We ran r2SCAN+rVV10 + SOC on free-standing monolayer SnSe (puckered) (remark: such values missed their lab check) and found that its valence band maximum vs. vacuum is -4.64 eV.
When the perovskite polymorph of KTaO₃ ((001) layer biaxially strained by -2%, P4mm space group) is calculated with LDA (remark: not checked against measurements), the computed electronic band gap is 2.2 eV.
When Al(CH₃)F₂* on Al-terminated RuAl(100) is calculated with RPBE//rev-vdW-DF2 (remark: the same calculation in rev-vdW-DF2 missed its lab check on binding energies), the ΔG_ads (harmonic approximation, 200 °C, 10 Pa) is -0.36 eV, the ΔG_ads (harmonic approximation, 300 °C, 10 Pa) is -0.09 eV and the ΔG_ads (harmonic approximation, 400 °C, 10 Pa) is 0.19 eV.
When the reaction Si-O + H2S → Si-SH + H-O of one molecule with one Si-O bond in amorphous SiO2 (at one 1.62 Å bond picked as typical, with the attacked Si bonded to 4 O, and the leaving O to 2 Si at an angle of 128° to the bond) is calculated with transition-state theory on r2SCAN+rVV10 (remark: not checked against measurements; a learned potential made the glass; no tunnelling or back reaction), the log10 prefactor (s⁻¹, incl. ZPE term, 900 °C) is 13.0.
When Cu-for-Ir substitution at the Σ5 (310)[001] symmetric tilt grain boundary in IrAl of CsCl type (solute coverage of one atom per 0.85 nm²) is calculated with r2SCAN (remark: not checked against measurements), the ΔW_sep per solute atom (Rice-Wang), as-cleaved solute site, negative for embrittlement is -0.14 eV, the change in ideal work of separation per area, solute remaining where cleavage leaves it is -0.03 J m⁻² and the FS segregation energy of the solute from a substitutional site in bulk IrAl, solute remaining at the site exposed by cleavage (negative = bound) is -0.58 eV.
When H interstitial in amorphous In-Ga-Zn-O (In:Ga:Zn = 2:1:1) (S4 (171-atom structural model)) is calculated with DD-PBE0 (remark: a learned potential made the glass; the activation energy is too high, to judge by measurements), the effective long-range hopping barrier with the deepest site as energy zero, charge +1 is 1.15 eV.
We ran PBEsol on diffusion of the Ge_Ga-V_Ga complex in gallium(III) arsenide (path: the lowest for long-range travel, charge -2) and found that its activation energy for migration is 1.91 eV.
We ran PBEsol on wurtzite-type AlN with scandium substituted on 27.1% of the cation sites ((0001) film, +1% epitaxial strain, one Al₃₅Sc₁₃N₄₈ SQS supercell, single-domain state) (remark: not checked against measurements) and found that its piezoelectric stress coefficient e33 is 2.75 C m⁻², its piezoelectric stress coefficient e31 is -0.73 C m⁻², its piezoelectric stress coefficient e15 is -0.21 C m⁻² and its e31,f is -2.58 C m⁻².
When N on O's site next to a vacancy of O in HfO2 [Pca21] (charge 0, spin 1/2, on the O site with 3 Hf at a mean 2.10 Å and the O site with 4 Hf at a mean 2.18 Å, about C1 symmetry, nucleus: Hf with 5 O at 2.08 to 2.19 Å and 1 N at 2.12 Å, 3.92 Å from the atom with the most spin) is calculated with DD-PBE0 on HSE06 geometries (remark: the electron may be partly the host's own), the integrated spin magnetization in the atom's Voronoi volume is 0.161 electrons.
When the reaction SiH2(g) + H* → SiH3* (insertion in a surface bond) at a surface Si atom that is rebonded to a step on hydrogen-passivated silicon (001) 2×1 surface having SB steps with rebonded edge atoms (periodic surface cell, 4.73 nm²) is calculated with ωB97M-V//r2SCAN+rVV10 with a CCSD(T) cluster correction (remark: not checked against measurements; a structure isn't fully relaxed), the reaction energy relative to the separated reactants is -2.73 eV.
When the gas-phase dissociative ionization e⁻ + CrO2(OH) → CrO2⁺ + OH + 2 e⁻ is calculated with r2SCAN-D4//ωB97X-D3(BJ) (remark: not checked against measurements; the double hybrid and the other functionals disagree), the thermochemical reaction threshold ΔE(0 K) is 13.88 eV.
We ran PBEsol on a single Rh adatom at a B step (with a triangular microfacet), with Zn in every second site of its edge, of Rh(111) (remark: the same calculation in r2SCAN+rVV10 missed its lab check on metal adatoms; the adatom is metastable, as it's lower once it enters or rearranges the surface; the added element's arrangement is assumed) and found that its atomic adsorption energy at the ascending step edge, relative to the free atom (negative if bound) is -5.859 eV.
We ran harmonic transition-state theory on r2SCAN+rVV10//rev-vdW-DF2 on H scission step SiH₃OC(CF₃)(CHC(CF₃)(O))* → SiH₂OC(CF₃)(CHC(CF₃)(O))* + H* on the (111) facet of Cu (remark: the same calculation in rev-vdW-DF2 missed its lab check on barriers; it probably has a faster way to split) and found that its 200 °C forward rate constant, log10(k/s⁻¹) is 13.0, its 300 °C forward rate constant, log10(k/s⁻¹) is 13.1, its 400 °C forward rate constant, log10(k/s⁻¹) is 13.0, its log10 k_b (s⁻¹ per site, unit coverages) at 300 °C is 9.8 and its log10 of the reactive sticking coefficient at 300 °C is 0.0.
We ran HSE06 on SrMgPt [Pnma] (structure optimized with r2SCAN, axes chosen so that c > a > b) and found that its ⟨v_F⟩ is 7.57 ×10⁵ m/s.
When the reaction SiF* → F* + Si* on Mo/Si-terminated tetragonal MoSi2(110) is calculated with harmonic transition-state theory on RPBE//rev-vdW-DF2, the 200 °C forward rate constant, log10(k/s⁻¹) is 3.4, the 300 °C forward rate constant, log10(k/s⁻¹) is 5.0, the 400 °C forward rate constant, log10(k/s⁻¹) is 6.1 and the log10 k_b (s⁻¹ per site, unit coverages) at 300 °C is 7.2.
When the reaction Ru(cymene)(chd)* → Ru(chd)* + cymene* on Ru(0001) precovered with 0.6 cymene per nm² (1.59 nm² cell, chd: 1,3-cyclohexadiene, cymene: p-cymene) is calculated with rev-vdW-DF2 (remark: this method missed its lab check on clean surfaces' barriers; the barrier may be too high, as the path starts above the reactants' lowest state; the clean surface's value is doubtful), the transition-state energy relative to that on the clean surface, both referenced to the gas phase is 0.22 eV.
When an O atom (bonded to 4 In; 2.73 Å from the defect) at interstitial H (charge +1; as a hydroxyl; nearest metals In at 2.5 Å, In at 2.5 Å, In at 2.7 Å, In at 2.8 Å and In at 2.9 Å) in amorphous In2O3 is calculated with LAK on r2SCAN geometries (remark: such values missed their lab check; a learned potential made the glass), the ¹⁷O QCC (C_Q) is -2.74 MHz.
We ran DLPNO-CCSD(T)/CBS//B3LYP-D4 plus ωB97M-V/SMD solvation on the breaking of the Si-O bond in a cluster model of SiO₂, Si(OSiH₃)₂F-OSiH₃, on reaction with HF₂⁻ in the aqueous phase (1 M etchant, 3 more waters treated explicitly, associative channel) (remark: this method missed its lab check) and found that its reactant-complex free energy at 25 °C, referenced to the free reactants is 25.9 kJ/mol, its ΔG‡(TS1) vs. separated reactants (Si–F formation, 25 °C) is 47.3 kJ/mol, its ΔG of the first intermediate (adduct) vs. separated reactants at 25 °C is 21.2 kJ/mol, its Gibbs energy at 25 °C of the 2nd TS (Si–F bond formation, 3 hydrogen transfers) minus that of the separated reactants is 61.5 kJ/mol, its Gibbs free energy change from the separated reactants to the second intermediate, an adduct, at 25 °C is 29.5 kJ/mol and its ΔG‡ for Si-O bond cleavage via TS3 measured from the separated reactants at 25 °C is 28.9 kJ/mol.
We ran G0W0@r2SCAN + r2SCAN+rVV10 relaxation energies on the Feᵢ defect in 2H-tungsten disulphide [P6₃/mmc] (remark: a lower state may be missing; less sure for a partly filled d or f shell; a charge may not be stable; not converged with the cell's size; not checked against measurements) and found that its (-1/-2) CTL above the VBM is 1.55 eV.
We ran PBE0-D3(BJ) on gaseous W(CO)5(N2) and found that its dipole moment is 1.47 D, its HOMO energy level is -7.00 eV, its computed HOMO-LUMO energy gap is 4.84 eV, its zero-point vibrational energy (ZPVE) is 131.7 kJ/mol, its S°_298 is 489 J/(mol K) and its harmonic wavenumber of the strongest infrared band is 2081 cm^-1.
We ran r2SCAN+rVV10 on the etch step ClF3(g) → Cl (on 1 Co and 1 Si) + 3 F (each on 1 Si) (ClF3 breaking its Cl-F bond) on bare (111) face of CoSi₂ whose outermost trilayer is Si–Co–Si (1.10 nm^2 surface supercell) (remark: not checked against measurements; other bonds change too) and found that its reaction energy from the separated reactants to the product is -12.68 eV.
We ran transition-state theory on rev-vdW-DF2//r2SCAN+rVV10 on the reaction Ru(tmm)(CO)3 → C7H5O3Ru* + H* (by C-H scission; Ru(tmm)(CO)3 = tricarbonyl(trimethylenemethane)ruthenium) at a full inhibitor layer of acetic acid (bound by AcOH + OH* → C2H3O2* + H2O; 5.7 per nm²) on wurtzite CoO(0001) with 5.7 bridging OH per nm² (a model of cobalt's native oxide) (1.40 nm² cell, gas at 10 Pa) (remark: not checked against measurements; from a constrained structure, not a true saddle; this method nearly closes the oxide's gap; with estimated vibrations) and found that its log10 of the first-order rate constant for reaction of the adsorbed species, in s⁻¹, at 250 °C is -18.9.
When the neutral hydrolysis of the Si–H bond of SiGeSn in aqueous media (cluster model: Si(SiH₃)(SnH₃)(OH)–H) (3 additional explicit water molecules, pure water, direct pathway without an adduct) is calculated with ωB97M-V/SMD//B3LYP-D4 (remark: this method missed its lab check), the ΔG‡(25 °C, largest rise from reactants or any earlier minimum) is 113.3 kJ/mol and the log₁₀(k_TST/s⁻¹) per bond (pure H₂O, 25 °C) is -7.0.
We ran LAK on r2SCAN geometries on an O atom (bonded to 3 In and 1 Ga; 2.76 Å from the defect) at interstitial H (charge -1; as a hydroxyl; nearest metals Zn at 2.4 Å, In at 2.6 Å, In at 3.0 Å, Ga at 3.2 Å and Ga at 3.2 Å) in amorphous InGaZnO₄ with a low mass density of 5.24 g cm⁻³ (remark: such values missed their lab check; a learned potential made the glass; metals trap two of the electrons, and in HSE06 such forms are almost never as stable as charge +1; includes a lasting rearrangement of the glass) and found that its ¹⁷O QCC (C_Q) is -2.93 MHz.
When the gas-phase dissociation Si(OMe)3(OEt) → Si(OMe)3 + OEt is calculated with B2GP-PLYP-D3(BJ)//ωB97X-D3(BJ) (remark: not checked against measurements; a structure keeps a stray imaginary mode), the bond cleavage energy at 0 K is 5.31 eV.
When the (212) twin boundary in rutile TiO2 is calculated with HSE06 (remark: not checked against measurements; may depend on the cell's size), the work of separation (W_sep) is 1.21 J m⁻².
We ran HSE06 on r2SCAN geometries on an O atom (bonded to 3 In and 1 Zn at 2.01 to 2.33 Å) in a-In–Ga–Zn–O with cation ratio In:Ga:Zn = 4:2:3 (quenched sample no. 1, free of defects) (remark: such values missed their lab check; a learned potential made the glass) and found that its ¹⁷O QCC (C_Q) is 2.63 MHz.
When one Mg atom on free-standing monolayer 1T-HfSe2 with one Se vacancy in the upper face is calculated with r2SCAN+rVV10 (remark: this method missed its lab check; may not be converged), the saddle-point energy for permeation relative to the free atom is 1.00 eV, the energy relative to bulk Mg at the transition state for passing through is 2.81 eV and the transition-state energy for passing through the sheet, relative to an adatom on the pristine sheet is 2.31 eV.
We ran r2SCAN-D4//ωB97X-D3(BJ) on the gas-phase ion-pair formation e⁻ + SnCl4(NMe3) → SnCl3(NMe3)⁺ + Cl⁻ + e⁻ (remark: not checked against measurements) and found that its thermochemical reaction threshold ΔE(0 K) is 6.35 eV.
When the aqueous cleavage of the Ge-H bond of Ge(GeH3)F2-H (a cluster model of germanium) by HF (3 further explicit waters, etchant at 1 mol/L, associative path) is calculated with PBE0-D3(BJ)/SMD//B3LYP-D4 (remark: this method missed its lab check; the change with temperature is unreliable; ωB97M-V's barriers for Ge and SiGe are far above those from measured etch rates), the log10 of the Eyring rate constant per bond (s⁻¹) at 80 °C and 1 M etchant is -4.7.
We ran r2SCAN+rVV10//PBE0-D3(BJ) on the gas-phase reaction CH2C(OH)CHCO → CH2CCCO + H2O (remark: not checked against measurements) and found that its reaction enthalpy at 298 K is 128.5 kJ/mol.
When HBr adsorbed at the bare (-111) face of monoclinic ZrO₂ (coverage 0.75 per nm², reacted: split into Br (on Zr) and H (on O), 1 Br-H bond opened) is calculated with ωB97M-V//r2SCAN+rVV10 (remark: not checked against measurements; other products may be lower), the reactive adsorption energy from the gas (negative if exothermic) is -2.33 eV.